crystal, symmetry, case, method, remark, result
outward diffusion of boron at the Si-terminated hexagonal MoSi₂(101̄1) surface, -, "1.4 B atoms/nm², from its most stable site 2.15 to 4.3 Å deep to that up to 2.15 Å deep", rev-vdW-DF2, "not checked against measurements; the saddle leads to a state with a displaced host atom; not the effective barrier, as the route passes a lower minimum that would trap the atom", "saddle-point energy relative to the initial site, ZPE not included 0.48 eV"
the reaction AlH2(hfac)* → AlH2* + hfac* on Al/Cu-terminated η2-CuAl(001) (axes b < c < a), -, hfac: hexafluoroacetylacetonate, optB88-vdW//rev-vdW-DF2, "the same calculation in rev-vdW-DF2 missed its lab check; only an estimate, as no saddle converged", "forward barrier Ea,fwd, referenced to the adsorbed reactant 1.24 eV; TS energy vs. gas-phase reactant -2.36 eV"
bare β-Ga2O3(010), -, "surface Ga atom (bonded to 3 O, and to N of the adsorbate; 0.2 Å below the adsorbate-free surface's top heavy atom; one of 2 alike) beside the adsorbed product of the step Hf(NMe2)4 → Hf(NMe2)3* + NMe2*, coverage 0.73 per nm²", r2SCAN ΔSCF on r2SCAN+rVV10 geometries, "its lab check passed, but had no case like this; the surface is metastable, as it has a lower form; the product may have lower forms", binding energy offset of the gallium 2p3/2 photoemission peak from the substrate's own peak 0.10 eV; initial-state contribution to the Ga 2p3/2 core-level shift relative to the substrate peak 0.33 eV; final-state contribution to the Ga 2p3/2 core-level shift relative to the substrate peak -0.23 eV
bare Cu(110), -, "reaction H2O → OH* + H* (dissociative adsorption), 1.08 nm² cell", r2SCAN+rVV10, not checked against measurements, "adsorption energy prior to reaction, negative for binding -0.62 eV; energy of reaction, from isolated reactants to product -0.86 eV; best-site reaction energy, separated reactants to product (best of the sites found) -0.91 eV"
GaN, F-43m, "in shear on (111) along [1-10], other stresses relaxed", r2SCAN, -, shear stress (true) at 21% applied shear strain 13.6 GPa; shear stress (true) at 24.5% applied shear strain 15.0 GPa; shear stress (true) at 28% applied shear strain 16.3 GPa; shear stress (true) at 31.5% applied shear strain 17.3 GPa; shear stress (true) at 35% applied shear strain 18.1 GPa; shear stress (true) at 36.5% applied shear strain 18.2 GPa
diffusion of the pair of substitutional Cl and a vacancy on Si sites along the (101) twin boundary in MnP-type NiSi, -, -, PBEsol, not checked against measurements, "migration energy barrier in the [010] direction 2.06 eV; migration energy barrier in the [1̄01] direction 1.95 eV; minimum migration barrier over directions, relative to the bulk value 0.48 eV; migration barrier in the easiest direction minus the bulk's, plus the segregation energy -0.25 eV"
AlH(CH₃) on dmap-precovered Al/Ni-terminated NiAl(110) (2.4 dmap/nm²), -, "1.64 nm² cell, dmap: 1-dimethylamino-2-propoxide", rev-vdW-DF2, the layer has a lower arrangement that the search missed, Bader net charge Q_ads 0.83 e; adsorption-induced work function change 0.15 eV; ω_max of the adsorbate (harmonic) 3007 cm⁻¹
chd* → cyclo[CH₂CHCHCHCHCH]* + H* on the (0001) facet of Ru precovered with 11.8 F per square nanometre, -, "1.02 nm² cell, chd: 1,3-cyclohexadiene", optB88-vdW//rev-vdW-DF2, "the same calculation in rev-vdW-DF2 missed its lab check on clean surfaces' barriers; the barrier may be too low, as DFT didn't follow the whole path; any barrier to entering the layer is left out", TS energy vs. gas-phase reactant -0.59 eV
tetragonal (P42/nmc) Hf0.5Zr0.5O2 with Er on 6.25% of the cation sites and compensating vacancies on 1.56% of the O sites, -, "clamped to the polar phase's (001) plane at 0% biaxial strain, in its own lowest orientation, one quasi-random Hf15Zr15Er2O63 cell", HSE06 on r2SCAN+rVV10 geometries, "the same calculation in r2SCAN+rVV10 missed its lab check; the tetragonal cell is distorted, and is tetragonal only on average", "energy difference from the polar Pca2_1 film, E − E_film(Pca2_1) 28.8 meV per formula unit"
clean Rh(111) surface, -, "C atom (bonded to 3 C, and to Rh of the surface) of intact adsorbed Pt(MeCp)Me3, coverage 1.01 per nm²", RPBE ΔSCF on r2SCAN+rVV10 geometries, "not checked against measurements; partly dissociated, with a bond stretched by over 18%", "core-level C 1s binding-energy shift (relative to C bonded to 3 C and Pt in gaseous Pt(MeCp)Me3, after adding the adsorbate-free surface's work function) -1.82 eV"
reaction (CH3)2NNH2* → N(CH3)2* + NH2* on Ir(111) precovered with 2.5 Me-amd per nm², -, "1.61 nm² cell, Me-amd: N,N'-dimethylacetamidinate", harmonic transition-state theory on optB88-vdW//rev-vdW-DF2, "the same calculation in rev-vdW-DF2 missed its lab check on clean surfaces' barriers; may be too fast, as any rise to the separated fragments isn't counted", log10(kf/s⁻¹) at 200 °C 10.8; log10(kf/s⁻¹) at 300 °C 11.1; log10(kf/s⁻¹) at 400 °C 11.4
bare amorphous Al2O3, -, "one impact of a neutral 15 eV Ar atom, incident along the normal, on a line that passes 0.79 Å from O 0.6 Å below the top and 0.88 Å from Al 1.2 Å below the top, slab at 0 K", r2SCAN+rVV10 on r2SCAN geometries, "not checked against measurements; one trajectory, not a mean; a learned potential made the glass", residual energy change ΔE (relaxed slab and departed species at rest minus unperturbed slab and free projectile) 1.37 eV
transition state of the gas-phase reaction MoH2Cp2 + Si(OCH3)(OSiH3)3 → MoH(CH3O)Cp2 + SiH(OSiH3)3, -, singlet path; second reactant: a molecular model of a methoxy group; surface modeled: silica, ωB97X-D3(BJ), -, imaginary frequency ν‡ (absolute value) 312 cm⁻¹; length of the additional Mo-Si bond between the two reactants 3.39 angstrom; order of the additional molybdenum-silicon bond between the two reacting species from Mayer analysis 0.12; net charge of the first reactant fragment from Hirshfeld population analysis 0.48 e
non-crystalline In-Ga oxide of metal composition In:Ga = 2:1, -, "O atom (bonded to 2 In and 1 Ga; to 3 In and 1 Ga without the defect; 3.72 Å from the defect) at interstitial H (charge +1; as a hydroxyl; nearest metals In at 2.6 Å, Ga at 2.6 Å, In at 2.7 Å, In at 2.8 Å and In at 3.5 Å)", HSE06 on r2SCAN geometries, such values missed their lab check; a learned potential made the glass, ¹⁷O NMR quadrupolar coupling parameter C_Q 4.34 MHz
fluorinated monoclinic HfO₂(1̄11) surface (18.3 F/nm²), -, "surface Hf atom (bonded to 4 F and 4 O; 2.2 Å below the adsorbate-free surface's top heavy atom) beside intact adsorbed SiHMe3, coverage 0.76 per nm²", HSE06 ΔSCF on r2SCAN+rVV10 geometries, "its lab check passed, but had no case like this; the surface is metastable, as it has a lower form; its calibration, in a metal, may not carry over; a bond of the surface opens; less sure for a transition metal in a compound", "Hf 4f7/2 core ionization energy (relative to the vacuum level of the surface with no adsorbate, calibrated using one experimental peak) 24.91 eV"
ordered Hf₀.₅Zr₀.₅O₂, Pc, "complex formed by a vacancy on the O sublattice and a vacancy on the Zr sublattice, on the O site with 1 Hf + 2 Zr neighbours at a mean 2.11 Å, net spin 1 μB at charge -1 and 0 μB at charge -2", HSE06, "one charge is never the lowest (negative U); the carrier changes its orbital on the way; the host also self-traps holes; from an extrapolated curve; such barriers missed their lab check, and real ones can be far lower", "classical barrier to hole trapping by the defect in charge state -2, from configuration-coordinate curves 0.00 eV"
bare rutile TiO2(110), -, "ordered monolayer of the thiol C10H5F17S (R-SH → RS* + H*, R = 1H,1H,2H,2H-perfluorodecyl, H* on a surface anion), 3.49 molecules per nm², 2 per cell", r2SCAN+rVV10 on rev-vdW-DF2 geometries, "this kind of calculation missed its lab check; sensitive to the slab's thickness; such changes were mostly too negative; protons moved, so the layer isn't quite the equation's product", "work function shift ΔΦ on coating (vacuum-level step, excluding band bending) 0.22 eV"
SiO₂/4H-SiC(11̄00), -, Si atom (bonded to 3 O at 1.62 to 1.69 Å and 1 Si at 2.48 Å; 1.2 Å from the defect's centre; 3.7 Å into the amorphous SiO2 from the interface) at an O vacancy (charge 0; 2.6 Å into the amorphous SiO2 from the interface) in a stack, PBEsol ΔSCF on HSE06 geometries, atoms' shifts narrowly missed their lab check; one small model of the interface; the frozen core made Si's shifts 12% too large in test molecules; includes this model's interface dipole, "shift in the silicon 2p core-electron binding energy from its mean inside the pristine 4H-SiC 1.88 eV; Si 2p binding energy shift due to initial-state effects, relative to the line averaged over the 4H-SiC interior before the defect is introduced 1.05 eV; core-hole relaxation contribution to the Si 2p chemical shift vs. the defect-free 4H-SiC interior average 0.83 eV"
splitting of surface-bound Si₃H₈ into surface-bound SiH₃SiH₂SiH₂ and one hydrogen adatom on the Si termination of C54-TiSi₂(111) precovered with C₆H₆ at an areal density of 1.7 nm⁻², -, 1.82 nm² cell, rev-vdW-DF2, this method missed its lab check on clean surfaces' barriers; the saddle is mainly another motion than the bond's breaking; the clean surface's cell may differ in width, "ETS(covered) − ETS(clean), both relative to the gas phase -0.34 eV"
SiF₃-Si(GeH₃)₃ SiGe cluster model with its Si-Si bond oxidized by HO₂⁻ in aqueous solution, -, "3 further explicit waters, etchant at 1 mol/L, multistep oxidation", LC-ωPBE-D3(BJ)/SMD//B3LYP-D4, "this method missed its lab check; the change with temperature is unreliable; another path, with a much lower barrier, may be taken instead", per-bond log10 TST rate (rate in s⁻¹) for 1 M etchant at T = 80 °C 4.3
α-cristobalite SiO2(101) with 4.9 single silanols per nm², -, "band of the Si-O stretch of O bonded to Hf and Si (mixed with the Hf-O stretch of O bonded to Hf and Si; one mode per cell) at the reacting site before the step O-HfBr3* + NH3 → O-HfBr2(NH2)* + HBr (earlier: HfBr4 binds at O-H and loses Br as HBr), 1.6 nm² cell", r2SCAN+rVV10, not checked against measurements, per-cell infrared absorption intensity for light polarized normal to the surface 390 km/mol
cubic OsAl, Pm3̄m, "Zn diffusion via vacancies, on Al's site, paired with a vacancy of Al", PBEsol on r2SCAN geometries, not checked against measurements; an upper bound; activation energies built on it missed their lab check, "barrier to long-range 3D migration 3.89 eV; E_saddle,max (solute hops) − E_min (solute–vacancy pair) 2.24 eV"
an O vacancy near the interface of amorphous La2O3 on amorphous HfO2, -, "5.4 Å into the amorphous HfO2 from interface 1, at a site bonded to 3 Hf", HSE06, one site in one model; the glass itself may hold the carrier; not converged with the cell's size; a lower structure may be missing; this method missed its lab check; includes rebonding, "1D configuration coordinate offset ΔQ, charge states +2/0 19.8 amu^½ Å"
3C-SiC, -, "Co substitutional on Si, net spin 3 μB at charge 0 and 4 μB at charge -1, in a metastable form at charge 0", DD-r2SCAN, the spin is unsure; such values missed their lab check, FWHM at 0 K of the luminescence from electron capture by a centre of charge 0 0.37 eV; free-to-bound emission linewidth at 0 K (hole capture in charge state -1) 0.31 eV
"(Ca, Hf) co-substituted perovskite BaTiO₃ (1 Ca on Ba sites and 1 Hf on Ti sites per 8 formula units)", -, "one quasi-random cell, stress-free", LDA, not checked against measurements, ΔE vs. 0.875 BaTiO₃ (perovskite) + 0.125 CaHfO₃ (perovskite) 69.8 meV per formula unit
beta-Si3N4, P63/m, "Si on N's site next to Ti on Si's site, charge +3, spin 1, on the N site with 3 Si at a mean 1.74 Å, about Cs symmetry, nucleus: Si with 4 N at 1.70 to 1.76 Å, 2.8 Å from the atom with the most spin", r2SCAN on HSE06 geometries, the isotropic part lacks core polarization, ²⁹Si Fermi contact term -0.87 MHz; A_dip(²⁹Si) (A∥ = A_iso + 2A_dip) -0.57 MHz
AlN(101̄0) fully covered with Al–NH₂ and N–H groups (one adsorbate per top-layer Al or N), -, "band of the Al-N stretch of NH2 bonded to Al (mixed with the rock of NH2 bonded to Al; motion of the slab's own bonds; 4 modes per cell) at the reacting site before the step N-H* + Hf(NEtMe)4 → N-Hf(NEtMe)3* + HNEtMe, 0.9 nm² cell", PBEsol, -, average length of the stretching bonds 1.843 angstrom
bare rutile GeO₂(110) slab, -, "etch step Cl2(g) → Cl (on 1 Ge) + Cl (on 1 O) (Cl2 breaking its Cl-Cl bond), 1.07 nm² cell", RPBE//r2SCAN+rVV10, not checked against measurements; sensitive to the slab's thickness, "E(TS) − E(adsorbed reactants) 1.12 eV; saddle-point energy relative to the separated-reactant asymptote 1.27 eV; Ea,rev 0.90 eV; overall reaction barrier, taken as the greatest climb from any state to one after it 1.27 eV"
"Si–O scission (cluster: Si(CH₃)₂(OH)-OSiH₃, model for: low-k SiCOH, etchant: aq. H₃PO₄ with H₃O⁺)", -, "3 further explicit waters, etchant at 1 mol/L, its parts already together, direct path with no adduct", r2SCAN-D4/SMD//B3LYP-D4, this method missed its lab check, activation free energy at 25 °C (largest rise from the reactants or any earlier minimum) 85.5 kJ/mol; log10(k_Eyring/s⁻¹) per bond at 25 °C with 1 mol/L pre-associated etchant -2.2
polar Pca2₁ phase of ZrO₂ with 6.25 cat.% Nd and compensating vacancies on 1.56% of O sites, -, "(001) film at -2% biaxial strain, one quasi-random Zr30Nd2O63 cell, uniform polarization reversal through the tetragonal structure", HSE06 on r2SCAN+rVV10 geometries, not checked against measurements, polarisation switching barrier 37.2 meV per formula unit
orthorhombic TiSi, Pnma, Re substitutional on Si, r2SCAN, not checked against measurements, dissolution energy of Re with elemental bulk Re and Si as reference states 2.41 eV
"initially bare Si(100), with buckled dimers (p(2×2)), then modified (added HBr: 1.7 per nm²)", -, "recoil ejection of H from the surface, kick along the outward normal to the H atom, which has 1 H-Si bond to the surface and lies 0.64 Å below the highest atom, 1.18 nm² cell at 0 K", HSE06 on r2SCAN geometries, the same calculation in r2SCAN missed its lab check on differences between elements' cohesive energies, single-point removal energy of neutral H with no geometry optimization 3.49 eV